formula & symmetry & system & method & result \\
\hline
orthorhombic V2W10N13 & Pmm2 & - & r2SCAN & volumetric mass density 12.84 g/cm³; ΔE vs. competing phases 72 meV/atom; atomization energy per atom 6.62 eV/atom; electronic DOS g(EF) 0.25 per eV per atom \\
hexagonal ScB3C3 & P-62m & - & r2SCANh & volume per atom 10 Å³ per atom \\
Zn2AlSbTe2 & Cc & carriers: holes & HSE06 & smallest principal hole effective mass (HSE06) 0.43 m_0; maximum effective mass of holes over all directions with the HSE06 hybrid functional 0.49 m_0; assured hole density-of-states effective mass (HSE06) 0.62 m_0; valence band complexity factor Nv*K* from HSE06 1.6; assured HSE06 complexity factor for holes 1.6; smallest HSE06-calculated vertical energy distance from the hole band to the next band near the VB edge 0.01 eV \\
tetragonal RbNaAgSbSe4 & I-4 & - & HSE06 & calculated VBM–CBM gap 1.7 eV \\